{"compound": "H-terminated Si(100)-(2×1) with one H per dimer atom", "system": "reaction Si-H* + TaF5 → Si-TaF4* + HF (ligand exchange on a hydrogen-ended surface), cell area 1.18 nm²", "method": "HSE06-D3(BJ)//r2SCAN+rVV10", "remark": "not checked against measurements", "E(pre-reaction complex) − E(surface) − E(gas-phase reactant) [eV]": -0.65, "energy of the separated products relative to the separated reactants [eV]": 0.86, "energy change on going from infinitely separated reactants to surface-bound products, before any desorb [eV]": 0.65, "energy required to desorb the gaseous product [eV]": 0.21}
{"compound": "adsorbed Sn cluster of size n = 5 on Ir(111)", "system": "before reaction with the surface", "method": "RPBE", "remark": "the same calculation in r2SCAN+rVV10 missed its lab check", "heaped or upright form energy, taken relative to the flat-lying form [eV]": 1.68}
{"compound": "amorphous HfO2 with 6.7 F per nm²", "system": "C atom (bonded to 3 H and C; C-C 1.52 Å) of intact adsorbed Ru(EtCp)2, coverage 0.84 per nm²", "method": "r2SCAN on r2SCAN+rVV10 geometries", "remark": "one small patch, and a learned potential made the glass; the surface is metastable, as it has a lower form", "ground-state partial charge on C from Bader analysis [e]": 0.03, "final-state Bader charge of C, including the core-hole charge [e]": -1.09, "increase in the adsorbate's Bader electron population with the core hole (an overestimate of the charge transfer)": 0.06}
{"compound": "adsorbate-free ZrN(100)", "system": "ordered monolayer of the phosphonic acid C8H19O3P (R-PO(OH)2 → RPO3H* + ½ H2, R = octyl), packing density 3.18 molecules/nm², 1 per supercell", "method": "r2SCAN+rVV10 on rev-vdW-DF2 geometries", "remark": "this kind of calculation missed its lab check; such changes were mostly too negative", "ΔWF upon coating [eV]": 0.29}
{"compound": "AlAs(110) (clean surface)", "system": "band of the skeletal bend at C bonded to As and three C (mixed with the C-As stretch of AsH bonded to Al and C; bend of AsH bonded to Al and C; the higher in wavenumber of 2 such; one mode per cell) at the reacting site after the step AsH2C(CH3)3(g) → AsHC(CH3)3* + H* (at two bonded surface atoms (bare Al and bare As)), 1.4 nm² surface cell", "method": "r2SCAN+rVV10", "remark": "the product may have lower forms", "fraction of the band's vibrational character from the assigned motion [%]": 28}
{"compound": "bare Co(0001) surface", "system": "surface Co atom (bonded to H and 9 Co, and to O of the adsorbate; 0.1 Å above the adsorbate-free surface's top heavy atom) beside the adsorbed product of the step OH* → O* + H* (earlier: OH is adsorbed alone), areal coverage of 1.19 per square nanometer", "method": "r2SCAN+rVV10", "remark": "the product may have lower forms", "d(Co–H) [Å]": 1.80, "smallest bond length d(Co–Co) [Å]": 2.44, "longest Co–Co bond [Å]": 2.56, "Co–O bond length to the adsorbate [Å]": 1.89}
{"compound": "α-cristobalite SiO2(101) with 4.9 single silanols per nm²", "system": "surface O atom (bonded to H and Si, and to Al of the adsorbate; donating an H bond to O; level with the adsorbate-free surface's top heavy atom) beside intact adsorbed Al(iPr)3, coverage 0.61 per nm²", "method": "PBEsol ΔSCF on r2SCAN+rVV10 geometries", "remark": "its lab check passed, but had no case like this", "O 1s binding energy (referenced to the vacuum level of the adsorbate-free surface, calibrated to one measured line) [eV]": 539.17, "XPS chemical shift of O 1s from the substrate component [eV]": 1.23}
{"compound": "Sb on Si's site with added H near the interface of nitrided SiO2 on the polar faces of 4H-SiC", "system": "3.1 Å from interface 1 into the 4H-SiC, Si-face (0001) 4H-SiC in contact with nitrided SiO₂", "method": "HISS", "remark": "one site in one model; its depth differs with its charge; not checked against measurements", "passivation reaction energy referenced to H₂ molecules, with the Fermi level at midgap of 4H-SiC (negative = exothermic) [eV]": 0.09}
{"compound": "HN(CH₃)₂* → N(CH₃)₂* + H* on the Sc/Si-terminated ScSi(010) surface (lattice constants c < a < b)", "method": "harmonic transition-state theory on RPBE//rev-vdW-DF2", "log10 of the forward rate constant in s⁻¹ at 200 °C": 3.1, "log10 of the forward rate constant in s⁻¹ at 300 °C": 4.8, "log10 of the forward rate constant in s⁻¹ at 400 °C": 5.9, "log10 of the reverse reaction rate per site in s⁻¹ at unit coverages and 300 °C": 0.6, "log10 of the fraction of gas-phase collisions with the surface that lead to reaction at 300 °C": -7.6}
{"compound": "diamond (C)", "system": "substitutional O neighboring substitutional Ge, charge state 0, Cs symmetry", "method": "RPBE at r2SCAN's lattice", "average distance between the defect O atom and 2 neighboring C atoms [Å]": 1.414}
{"compound": "HfZrO4", "space_group": "Pc", "system": "Sr on Hf's site next to interstitial H, polar orthorhombic phase, Hf and Zr in alternate (001) planes, charge 0, spin 1/2, about C1 symmetry, nucleus: O with 1 O at 2.08 Å, 2 Zr at 2.21 to 2.31 Å and 2 Hf at 2.23 to 2.24 Å, 2.08 Å from the atom with the most spin", "method": "PBEsol on HSE06 geometries", "remark": "this charge is never the stable one", "¹⁷O A_iso [MHz]": -50.6, "anisotropic ¹⁷O hyperfine coupling constant b (A∥ = a + 2b) [MHz]": -54.6, "¹⁷O nuclear quadrupole coupling e²Qq/h [MHz]": -4.91, "∫(ρ↑ − ρ↓) dV over the atom's Voronoi cell [electrons]": 0.344}
{"compound": "amorphous oxide of Ga and Zn in the atomic ratio 1:1", "system": "Ga atom (bonded to 4 O at 1.84 to 1.87 Å) (the lower in coupling of 2 such), no defects, quench #7", "method": "r²SCAN", "remark": "such values missed their lab check; a learned potential made the glass", "⁷¹Ga C_Q [MHz]": 7.3, "electric-field-gradient (EFG) asymmetry η": 0.37}
{"compound": "splitting of adsorbed Rh(acac)(CO)₂ into Rh(CH₃C(O)CHC(CH₂)O)(CO)₂* and H* on Rh(111) with a preadsorbed Al density of 11.4 per nm²", "system": "1.57 nm² cell, acac: acetylacetonate", "method": "harmonic transition-state theory on optB88-vdW//rev-vdW-DF2", "remark": "the same calculation in rev-vdW-DF2 missed its lab check on clean surfaces' barriers; the layer has a lower arrangement that the search missed; the surface itself rearranges; the search may have missed a lower arrangement of the layer; may be too fast, as any rise to the separated fragments isn't counted; further bonds break past the saddle", "log10 of the fraction of gas-phase collisions with the surface that lead to reaction at 300 °C": 0.0}
{"compound": "extra tin atom in phosphosilicate glass with a 1:8 P-to-Si ratio", "system": "charge state +3, averaged over the lowest-energy site in each cell", "method": "r²SCAN", "remark": "the glass is a bond-switching model; charge or spin leaves the guest in some cells", "electrons lost by Sn according to Bader charge analysis [e]": 1.89, "total spin moment M_tot [μB]": 1}
{"compound": "ZrSi₂", "space_group": "Cmcm, No. 63", "system": "Li diffusing by the vacancy mechanism, substitutional on the Si site, bound to V_Si, lattice parameters c < a < b, chemical-potential bounds set by elemental phases or spontaneous vacancies, no competing compounds", "method": "optB86b-vdW on r2SCAN geometries", "remark": "the same calculation in r2SCAN missed its lab check; diffusion in real samples may be far faster", "activation energy for diffusion including vacancy formation in the zirconium-rich limit [eV]": 1.25, "activation energy for diffusion including vacancy formation in the silicon-rich limit [eV]": 2.26}
{"compound": "Dy2O3", "space_group": "Ia-3", "system": "Fe on Dy's site, on the 8a site with 6 O neighbours at a mean 2.28 Å", "method": "r²SCAN", "N_unpaired (excluding 4f, q = +2)": 3, "N_unpaired (excluding 4f, q = +1)": 4, "N_unpaired (excluding 4f, q = 0)": 5, "N_unpaired (excluding 4f, q = -1)": 4, "N_unpaired (excluding 4f, q = -2)": 3}